formula & space group & method & formation energy per atom [eV atom⁻¹] & experiment \\
\hline
ordered In0.5Ga0.5F2 & Pnma & DFT (r2SCAN) & -2.6 & - \\
Hf5Si3 & I4/mcm & DFT (r2SCAN) & -0.7 & Hf5Si3 (P63/mcm): formation enthalpy = -559 kJ/mol (298 K) \\
Sn2HfNa6S9 & C2/m & r2SCAN+rVV10 & -1.3 & - \\
Ni3GeSi5 & P4/nmm & DFT (r2SCAN) & -0.3 & - \\
Al4GaS8 & F-43m & r2SCAN+rVV10 & -1.1 & - \\
Sn7Cs24As2Te23 & P1 & HSEsol & -0.9 & - \\
SnW2Ti & P4/nmm & DFT (r2SCAN) & 0.0 & - \\
Pt3Ni5 & R-3m & DFT (r2SCAN) & -0.1 & - \\
Hg2AgCsSi2Te6 & P-1 & r2SCAN+rVV10 & -0.3 & - \\
Be7Co4V3Si & Fm-3m & DFT (r2SCAN) & -0.3 & - \\
VSc2Te3 & P63/mcm & r2SCAN+rVV10 & -1.1 & - \\
WC-type VN & - & DFT (r2SCAN) & -1.4 & VN (Fm-3m): formation enthalpy = -217.2 kJ/mol (298 K) \\
SiC & Aem2 & hybrid DFT (HSE06) & -0.2 & SiC (3C, F-43m): formation enthalpy = -62.7 kJ/mol (298 K) \\
Al2La2B9 & I4/mmm & DFT (PBEsol) & -0.5 & - \\
Nb3AlCu11GdO16 & P1 & DFT (r2SCAN) & -1.6 & - \\
Re2Ca2NaRbO10 & P4/nmm & DFT (r2SCAN) & -2.3 & - \\
PtAl & P63/mmc & DFT (r2SCAN) & -1.0 & PtAl (P213): formation enthalpy = -47.95 kcal/mol (298 K) \\
Pt3NiW2 & Pmmm & DFT (r2SCAN) & -0.3 & - \\
MoTb2Si2 & C2/m & DFT (r2SCAN) & -0.7 & - \\
Mg16BiSi7O31F & Cm & r2SCAN0 & -3.0 & - \\
NiCuF6 & P-1 & hybrid DFT (HSE06) & -1.7 & - \\
Zn41Hf4Sc18 & P3 & DFT (r2SCAN) & -0.4 & - \\
Ga5IrTi & P4/mmm & DFT (r2SCAN) & -0.4 & - \\
ZnTi6Sb & Pm-3 & r2SCAN+rVV10 & -0.3 & - \\